DFT results

At the HISS level, near-interface C interstitial in nitrided SiO2/4H-SiC on the polar faces (1.8 Å into the amorphous SiO2 from interface 1, the Si face, (0001), of 4H-SiC against nitrided SiO2, bonded to 1 C + 1 H at charge +2, bonded to 1 C + 2 Si at charge -2, Fermi level at the VBM of 4H-SiC, against graphite) (remark: one site in one model; the defect moves or rebonds away from this site; not checked against measurements) shows an E_form(q = +1) of -0.67 eV and an E_form(q = 0) of 0.08 eV.
According to HSE06 ΔSCF on r2SCAN+rVV10 geometries, an N atom (in C6H18N3Ta; bonded to 2 C and Ta; one of 3 alike) of the adsorbed product of the step O-H* + O-Ta(NMe2)4* → (O)2Ta(NMe2)3* + HNMe2 (earlier: Ta(NMe2)5 binds at O-H and loses NMe2 as HNMe2) on OH-terminated amorphous Ta2O5 (4.7 OH nm⁻²) (adsorption density 0.79 nm⁻²) (remark: its lab check passed, but had no case like this; one small patch, and a learned potential made the glass; the surface is metastable, as it has a lower form; the product may have lower forms) has a N 1s binding energy (referenced to the vacuum level of the adsorbate-free surface, calibrated to one measured line) of 403.74 eV.
At the r2SCAN level, polar orthorhombic (Pca21) HfO2 with Al on 6.25% of the cation sites and Nb on 6.25% of the cation sites ((001) film at -2% biaxial strain, one quasi-random Hf28Al2Nb2O64 cell, uniform polarization reversal through the tetragonal structure) (remark: not checked against measurements; the tetragonal structure is distorted) shows an activation barrier for ferroelectric switching of 73.0 meV per formula unit, a ΔE between final and initial polarization states, E_final − E_initial, with dopants kept on their original sites of 3.2 meV per formula unit and a spontaneous polarization Ps (half the switched charge along c) of 55.2 μC/cm2.
According to harmonic transition-state theory on r2SCAN+rVV10//rev-vdW-DF2, dissociation of adsorbed H2 into 2 adsorbed H on Ir(211) precovered with 2.2 hexafluoroacetylacetonate per nm² (1.82 nm² cell, hfac: hexafluoroacetylacetonate) (remark: the same calculation in rev-vdW-DF2 missed its lab check on clean surfaces' barriers; it may split as it lands; the saddle is mainly another motion than the bond's breaking) has a log10 kf(200 °C) in s⁻¹ of 12.9, a log10 kf(300 °C) in s⁻¹ of 12.9 and a log10 kf(400 °C) in s⁻¹ of 13.0.
According to RPBE on r2SCAN geometries, indium on the gold site (InAu) in cubic AuAl2 in Fm-3m (chemical potentials bounded by the elemental phases or spontaneous vacancy formation, competing compounds not considered) (remark: not checked against measurements) has a defect formation energy of dissolved In, Au-rich chemical potentials, bulk In reference of 2.36 eV and a defect formation energy of dissolved In, Al-rich chemical potentials, bulk In reference of 1.11 eV.
At the HISS level, V_Si near the pseudomorphic Ge/Si(001) interface (d = 3.4 Å into Si from interface 1, 4 bonded Si neighbours) (remark: one site in one model; a nearby site is lower; a lower state of another sort isn't counted; the defect moves or rebonds away from this site; the same calculation in HSE06 missed its lab check) shows an effective Hubbard correlation energy U of the defect at charge -1 of 0.26 eV.
According to rev-vdW-DF2 on r2SCAN+rVV10 geometries, one Zr atom on free-standing monolayer 1H-MoTe2 with two Te vacancies, one in each face and as close as they can be (remark: the same calculation in r2SCAN+rVV10 missed its lab check) has a saddle-point energy for passing through, measured from the free-atom limit of -5.38 eV and a transition-state energy for passing through the sheet, relative to an adatom on the pristine sheet of -2.98 eV.
At the PBEsol on HSE06 geometries level, antimony on the yttrium site (SbY) in cubic Y2O3 in Ia-3 (charge +1, spin 1/2, on the Y site with 6 O at a mean 2.28 Å, about C3 symmetry, nucleus: O with 1 Sb at 2.12 Å and 3 Y at 2.32 to 2.40 Å, 2.12 Å from the atom with the most spin, mean of 3 alike) (remark: this charge is never the stable one) shows an isotropic part of the ¹⁷O hyperfine tensor of -45.5 MHz, a ¹⁷O anisotropic HFCC A_aniso (A∥ = A_iso + 2A_aniso) of -11.3 MHz, a ¹⁷O quadrupole coupling constant of -4.27 MHz and a Voronoi atomic spin population ρ of 0.081 electrons.
According to ωB97X-D3(BJ), the gas-phase protolysis MoHCp(CO)3 + HCl → MoCpCl(CO)3 + H2 has an activation entropy ΔS‡ at 298 K and 1 bar for the singlet pathway from isolated reactants of -130.8 J/(mol K) and a ΔZPE‡ (singlet, relative to separated reactants) of 2.1 kJ mol⁻¹.
According to PBEsol at r2SCAN's lattice, the tungsten-silicon pair (WHf–SiHf) in HfZrO4 in Pc (polar orthorhombic phase, Hf and Zr in alternate (001) planes, charge +2, C1 symmetry, local vibrational mode: the 3rd highest of 3 found about its light atoms) (remark: its lab check passed, but had no case like this; may lie within the host's longitudinal optical band) has a harmonic vibrational frequency (96-site supercell, single k-point) of 812 cm^-1.
At the rev-vdW-DF2 level, a 5-atom manganese cluster supported on bare β-Si3N4(0001) (minimum-energy configuration found, non-reacted with the surface) (remark: the same calculation in r2SCAN+rVV10 missed its lab check; an atom lies within the surface; the surface is metastable, as it has a lower form) shows a binding energy of one atom to the rest of the adsorbed cluster, relative to an isolated adatom (positive if bound) of -0.65 eV.
According to rev-vdW-DF2//r2SCAN+rVV10, the etch step CH3Cl(g) → CH3 (on 1 Al) + Cl (on 1 Al) (CH3Cl breaking its C-Cl bond) on Al (111) surface, no adsorbates (1.10 nm² supercell) (remark: not checked against measurements) has a pre-reaction adsorption energy, negative for a bound state of -0.26 eV and a reaction energy relative to the separated reactants of -1.75 eV.
According to PBEsol on HSE06 geometries, the germanium-germanium pair (GeAl–GeAl) in corundum (Al2O3) (charge +1, spin 1/2, about C3 symmetry, nucleus: Ge with 3 O at 1.89 Å, part of the defect and with the most spin) (remark: this charge is never the stable one; the isotropic part lacks core polarization) has an isotropic hyperfine coupling A_iso of the ⁷³Ge nucleus of -1415 MHz and an anisotropic ⁷³Ge hyperfine coupling constant b (A∥ = a + 2b) of -2.89 MHz.
At the ωB97M-V/SMD//B3LYP-D4 level, H2O2-mediated Sc–O bond scission in the Sc2O3 model cluster ScF2(H2O)-OSc(OH)2(H2O) in water without cleavage of the etchant's O–O bond (explicit solvation by 3 extra H2O, etchant conc. 1 M, alternate mechanism to the lowest found, via initial addition of the new ligand to the metal) (remark: this method missed its lab check; the metal has fewer neighbors than in many solids, so may react far more easily than its film; the metal may hold too few waters; ωB97M-V's barriers on metals are below measured ones; forms with a further bridge, which can be much lower, were left out) shows a Gibbs energy of activation at 25 °C taken as the largest increase from the reactants or any preceding minimum of 52.5 kJ mol⁻¹.
According to HISS, the vacancy-titanium pair (VIn–TiIn) in bixbyite In2O3 (at In sites with 6 O neighbors (average 2.18 Å) and 6 O neighbors (average 2.19 Å), spin moment 2 μB in the +2 charge state and 1 μB in the +1 charge state) (remark: the same atoms are lower as another defect; such values missed their lab check) has a Franck–Condon shift dFC in charge state +2, from the geometry of charge state +1 of 1.19 eV, an electron–phonon coupling strength (Huang–Rhys factor) in charge state +2, from the geometry of charge state +1 of 37, an accepting-mode phonon energy ħΩ for charge state +2, along the +2/+1 configuration coordinate of 29 meV, a Franck–Condon shift dFC in charge state +1, from the geometry of charge state +2 of 1.27 eV, an electron–phonon coupling strength (Huang–Rhys factor) in charge state +1, from the geometry of charge state +2 of 36 and an accepting-mode phonon energy ħΩ for charge state +1, along the +2/+1 configuration coordinate of 32 meV.
According to r2SCAN+rVV10 on rescaled r2SCAN geometries, Cl trapped at a vacancy of Si in orthorhombic TiSi2 in Cmcm (lowest-energy Si site) (remark: not checked against measurements; includes the vacancy's move to another kind of site) has a log10 of the vacancy-to-host-atom ratio at which half of the chlorine is trapped at 100 °C of -62.3, a log10 of the vacancy-to-host-atom ratio at which half of the chlorine is trapped at 400 °C of -35.0 and a log10 of the vacancy-to-host-atom ratio at which half of the chlorine is trapped at 800 °C of -22.4.
At the r2SCAN level, interstitial W in Mo3Si in Pm-3n (remark: not checked against measurements; it pushes an atom of Si off its site) shows a solution energy of W relative to bulk W of 7.85 eV.
At the rev-vdW-DF2 level, the reaction Ni(CH3N(CH3)CH2CHN(CH3)CH3)Cl2* → NiCl2* + CH3N(CH3)CH2CHN(CH3)CH3* on Ni/Si-terminated NiSi(010) (axes b < a < c) (remark: this method puts whole depositions too far uphill) shows a reaction energy relative to isolated adsorbed species, without coadsorbate interactions of -0.99 eV.
According to PBEsol, the band of the O-H stretch of hydrogen-bonded OH bonded to Hf and two La (one mode per cell) at the reacting site before the step O-H* + O-HfCl3* → (O)2HfCl2* + HCl (earlier: HfCl4 binds at O-H and loses Cl as HCl) on hydroxylated hexagonal La2O3(0001), with 10.0 OH per nm² (1.2 nm² cell) (remark: not checked against measurements; one of several forms of this termination) has an IIR per cell (E ⊥ surface) of 3.4 km/mol.
At the HSE06//r2SCAN+rVV10 level, the (0001) surface of AlN with an F : top-Al ratio of 3 : 4, loaded with 1.0 HF/nm² (1.00 nm² supercell) (remark: a rebuilt layer, which a real surface needn't reach; the polar slab has an unscreened field) shows a HOMO level of the slab's upper half relative to vacuum of -9.62 eV and a conduction band minimum of the slab's upper half relative to vacuum of -3.89 eV.
At the r2SCAN+rVV10 level, the antipolar Pbca phase of ZrO2 with Y substituted on 12.5% of the cation sites and 3.12% of the O sites vacant for charge compensation (polar-phase (111) in-plane lattice, ε∥ = 0%, this phase in its lowest-energy epitaxial orientation, single quasirandom Zr28Y4O62 supercell) shows a mean atomic charge of Y from Bader analysis of 2.25 e, a mean atomic charge of Zr from Bader analysis of 2.68 e and a mean atomic charge of O from Bader analysis of -1.36 e.
At the r2SCAN level, a metal with a share of the trapped electrons at interstitial H (charge -1; with two electrons trapped on metals) in amorphous Ga-Zn oxide (Ga:Zn = 5:1) (remark: such values missed their lab check; a learned potential made the glass; some sites may ionize in a larger cell; most sites include a lasting rearrangement of the glass) shows a magnitude of the ⁶⁷Zn quadrupole coupling constant C_Q, averaged over 9 sites where the metal is Zn of 23.0 MHz, a ⁶⁷Zn C_Q magnitude (min of 9 Zn sites) of 16.6 MHz, an unsigned ⁶⁷Zn QCC (C_Q), max. over 9 Zn sites of 33.8 MHz and a 1σ dispersion in the magnitude of C_Q (e²qQ/h) for ⁶⁷Zn over 9 zinc sites of 6.0 MHz.
According to DD-PBE0 on HSE06 geometries, the yttrium-silicon pair (YGe–SiGe) in quartz-type GeO2 (charge 0, spin 1/2, about C1 symmetry, nucleus: Ge with 4 O at 1.73 to 1.80 Å, 1.8 Å from the atom with the most spin) (remark: a lower, rearranged state exists; the isotropic part lacks core polarization) has an isotropic hyperfine coupling A_iso of the ⁷³Ge nucleus of 20.7 MHz and an anisotropic ⁷³Ge hyperfine coupling constant b (A∥ = a + 2b) of 0.53 MHz.
According to RPBE//rev-vdW-DF2, Si3H8 adsorbed on Si-terminated tetragonal MoSi2(112) precovered with 1.8 C6H6 per nm² (1.65 nm² cell) (remark: the same calculation in rev-vdW-DF2 missed its lab check on clean surfaces) has an adsorption energy E_ads (negative = bound) of 0.38 eV.